DD-PBE0 run on self-trapped holes (a peroxide at charge +2) in amorphous In-Ga oxide (In:Ga = 1:5) (remark: a learned potential made the glass; not checked against measurements, and a related check on crystals missed) finished: σ[ε(+2/0)] across sites at the VBM = 0.16 eV, standard deviation among valence-band-edge sites of the +2/0 charge-state transition level referenced to the valence band maximum = 0.12 eV